Calculated properties

crystal; system; functional; remark; Mo 3d5/2 BE (vs. E_F, one-point calibration to experiment) [eV]; E_B(Mo 3d5/2) − E_B(substrate Mo 3d5/2) [eV]; ΔBE_initial(Mo 3d5/2) vs. substrate peak [eV]; final-state term of ΔE_B(Mo 3d5/2) relative to the substrate peak [eV]
(110) surface of molybdenum with a 2×1 superstructure of oxygen in threefold hollows at half-monolayer coverage; "surface Mo atom (bonded to 2 O and 10 Mo, and to Cl of the adsorbate; 1.1 Å below the adsorbate-free surface's top heavy atom; one of 2 alike) beside reacted WCl5 (split into Cl4W (on Mo and O) and Cl (on Mo)), surface coverage 0.89 nm⁻²"; r2SCAN ΔSCF on r2SCAN+rVV10 geometries; "its lab check passed, but had no case like this; other products may be lower"; 228.30; 0.40; 0.47; -0.07